OH-terminated a-Al2O3 with 3.6 HCl/nm² adsorbed (rearranged structure), surface area of 1.11 nm² per cell | r²SCAN+rVV10 (remark: a rebuilt layer, which a real surface needn't reach; from a provisional projection; one patch of a glass that a learned potential made) | H-O ICOHP (avg.), added H attached to 1 O: -9.03 eV | mean BO(H–O) by ICOBI, added H bonded to 1 O: 0.74
(010) surface of β-Ga2O3, hydroxylated with 5.8 terminal and 5.8 bridging OH groups per nm², following adsorption of 4.4 HCl per nm², surface area of 1.37 nm² per cell | r²SCAN+rVV10 (remark: from a provisional projection) | H-O ICOHP (avg.), added H attached to 1 O: -8.73 eV | mean BO(H–O) by ICOBI, added H bonded to 1 O: 0.70
initially bare MgO(100), after adsorbing 8.5 HBr per nm², 1.41 nm² cell | r²SCAN+rVV10 (remark: a rebuilt layer, which a real surface needn't reach; from a provisional projection) | H-O ICOHP (avg.), added H attached to 1 O: -9.47 eV | mean BO(H–O) by ICOBI, added H bonded to 1 O: 0.78
initially bare amorphous HfO2, after adsorbing 7.5 HF per nm², 1.20 nm² cell | r²SCAN+rVV10 (remark: a rebuilt layer, which a real surface needn't reach; from a provisional projection; one patch of a glass that a learned potential made) | H-O ICOHP (avg.), added H attached to 1 O: -9.15 eV | mean BO(H–O) by ICOBI, added H bonded to 1 O: 0.74
OH-terminated a-InGaZnO4 with 5.2 HCl/nm² adsorbed (rearranged structure), surface area of 1.16 nm² per cell | r²SCAN+rVV10 (remark: a rebuilt layer, which a real surface needn't reach; from a provisional projection; one patch of a glass that a learned potential made) | H-O ICOHP (avg.), added H attached to 1 O: -9.09 eV | mean BO(H–O) by ICOBI, added H bonded to 1 O: 0.74
OH-terminated a-SiO2 with 1.4 HF/nm² adsorbed (rearranged structure), surface area of 1.45 nm² per cell | r²SCAN+rVV10 (remark: a rebuilt layer, which a real surface needn't reach; from a provisional projection; one patch of a glass that a learned potential made) | H-O ICOHP (avg.), added H attached to 1 O: -9.25 eV | mean BO(H–O) by ICOBI, added H bonded to 1 O: 0.79
(111) surface of cubic bixbyite Y2O3, initially clean, following adsorption of 4.6 HCl nm⁻², surface area of 1.94 nm² per cell | r²SCAN+rVV10 (remark: a rebuilt layer, which a real surface needn't reach; from a provisional projection) | H-O ICOHP (avg.), added H attached to 1 O: -9.20 eV | mean BO(H–O) by ICOBI, added H bonded to 1 O: 0.78
(111) surface of cubic bixbyite In2O3, initially clean, following adsorption of 5.1 HF nm⁻², surface area of 1.78 nm² per cell | r²SCAN+rVV10 (remark: a rebuilt layer, which a real surface needn't reach; from a provisional projection) | H-O ICOHP (avg.), added H attached to 1 O: -9.33 eV | mean BO(H–O) by ICOBI, added H bonded to 1 O: 0.78
HCl-dosed m-ZrO2(-111), initially clean, at an uptake of 10.5 HCl nm⁻², surface area of 1.33 nm² per cell | r²SCAN+rVV10 (remark: a rebuilt layer, which a real surface needn't reach; from a provisional projection) | H-O ICOHP (avg.), added H attached to 1 O: -8.30 eV | mean BO(H–O) by ICOBI, added H bonded to 1 O: 0.66
(10-10)-oriented wurtzite ZnO with 1.5 HCl/nm² adsorbed on a previously adsorbate-free surface, surface area of 1.34 nm² per cell | r²SCAN+rVV10 (remark: from a provisional projection) | H-O ICOHP (avg.), added H attached to 1 O: -9.07 eV | mean BO(H–O) by ICOBI, added H bonded to 1 O: 0.72
GaN(0001), with OH on three in four of the top Ga atoms and H2O on the rest, after adsorbing 7.6 HF per nm², 1.05 nm² cell | r²SCAN+rVV10 (remark: a rebuilt layer, which a real surface needn't reach; from a provisional projection; the polar slab has an unscreened field; the starting surface has a lower form) | H-O ICOHP (avg.), added H attached to 1 O: -8.81 eV | mean BO(H–O) by ICOBI, added H bonded to 1 O: 0.72
hydroxylated anatase TiO2(001), with 4.7 terminal OH per nm², after adsorbing 6.2 HF per nm², 1.28 nm² cell | r²SCAN+rVV10 (remark: a rebuilt layer, which a real surface needn't reach; from a provisional projection) | H-O ICOHP (avg.), added H attached to 1 O: -9.02 eV | mean BO(H–O) by ICOBI, added H bonded to 1 O: 0.73